First-principles data

With r²SCAN shifted to the HSE06 gap, we obtain for rhombohedral LiBaB₉O₁₅ (R3c, rhombohedral) a threshold energy for direct absorption of 1 per micrometer of 8.07 eV, a calculated blueshift of the absorption onset from the bandgap of 0.61 eV, a threshold energy for direct absorption of 10 per micrometer of 8.94 eV, a coefficient of direct absorption for 589 nm light of 0.00 per μm and a theoretical maximum power conversion efficiency of a 0.5 μm thick solar cell from direct absorption of 0.0 %.
Calculations on triclinic C₄H₁₃N₃NiO₆V₂ (P-1, triclinic) with r²SCAN+rVV10 shifted to the HSE06 gap yield a threshold energy for direct absorption of 1 per micrometer of 3.03 eV, a calculated blueshift of the absorption onset from the bandgap of 0.04 eV, a threshold energy for direct absorption of 10 per micrometer of 3.75 eV, a coefficient of direct absorption for 589 nm light of 0.00 per μm and a theoretical maximum power conversion efficiency of a 0.5 μm thick solar cell from direct absorption of 4.3 %.
With r²SCAN+U shifted to the HSE06 gap, we obtain for monoclinic beryllium cobalt chloride (Be₂CoCl₆) (C2/c, monoclinic) a threshold energy for direct absorption of 1 per micrometer of 4.69 eV, a calculated blueshift of the absorption onset from the bandgap of 0.05 eV, a threshold energy for direct absorption of 10 per micrometer of 5.68 eV, a coefficient of direct absorption for 589 nm light of 0.00 per μm and a theoretical maximum power conversion efficiency of a 0.5 μm thick solar cell from direct absorption of 0.0 %.
Calculations on monoclinic WO(SO₄)₂ (P2₁/c, monoclinic) with r²SCAN+rVV10 shifted to the HSE06 gap yield a threshold energy for direct absorption of 1 per micrometer of 5.51 eV, a calculated blueshift of the absorption onset from the bandgap of 0.05 eV, a threshold energy for direct absorption of 10 per micrometer of 5.81 eV, a coefficient of direct absorption for 589 nm light of 0.00 per μm and a theoretical maximum power conversion efficiency of a 0.5 μm thick solar cell from direct absorption of 0.0 %.
With r²SCAN shifted to the HSE06 gap + spin-orbit coupling, we obtain for trigonal francium calcium bismuth chloride (FrCaBiCl₆) (P312, trigonal) a threshold energy for direct absorption of 1 per micrometer of 3.93 eV, a calculated blueshift of the absorption onset from the bandgap of 0.04 eV, a threshold energy for direct absorption of 10 per micrometer of 3.95 eV, a coefficient of direct absorption for 589 nm light of 0.00 per μm and a theoretical maximum power conversion efficiency of a 0.5 μm thick solar cell from direct absorption of 0.1 %.
Calculations on monoclinic chromium(III) metaphosphate (P2₁/c, monoclinic) with r²SCAN+U shifted to the HSE06 gap yield a threshold energy for direct absorption of 1 per micrometer of 5.34 eV, a calculated blueshift of the absorption onset from the bandgap of 0.00 eV, a threshold energy for direct absorption of 10 per micrometer of 6.94 eV, a coefficient of direct absorption for 589 nm light of 0.00 per μm and a theoretical maximum power conversion efficiency of a 0.5 μm thick solar cell from direct absorption of 0.0 %.
Calculations on triclinic C₁₈H₃₀CdN₄O₆S₂ (P-1, triclinic) with r²SCAN+rVV10 shifted to the HSE06 gap yield a threshold energy for direct absorption of 1 per micrometer of 3.95 eV, a calculated blueshift of the absorption onset from the bandgap of 0.04 eV, a threshold energy for direct absorption of 10 per micrometer of 4.38 eV, a coefficient of direct absorption for 589 nm light of 0.00 per μm and a theoretical maximum power conversion efficiency of a 0.5 μm thick solar cell from direct absorption of 0.0 %.
Calculations on hexagonal Ta₆O₁₃(TeO₃)₂ (P6₃/m, hexagonal) with r²SCAN+rVV10 shifted to the HSE06 gap yield a threshold energy for direct absorption of 1 per micrometer of 4.52 eV, a calculated blueshift of the absorption onset from the bandgap of 0.15 eV, a threshold energy for direct absorption of 10 per micrometer of 4.93 eV, a coefficient of direct absorption for 589 nm light of 0.00 per μm and a theoretical maximum power conversion efficiency of a 0.5 μm thick solar cell from direct absorption of 0.0 %.